We ran r2SCAN meta-GGA on TaMoC [P21/c, no. 14] and found that its net magnetization is 0.00 μB/atom.
When Mg5Fe2H12 [Cm, no. 8] is calculated with r2SCAN meta-GGA, the net magnetization is 0.00 μB/atom.
We ran r2SCAN+rVV10 on MgAlO(OH)3 [Pm, no. 6] and found that its net magnetization is 0.00 μB/atom.
When KClF4 [I4/mcm] is calculated with r2SCAN+rVV10, the net magnetization is 0.00 μB/atom.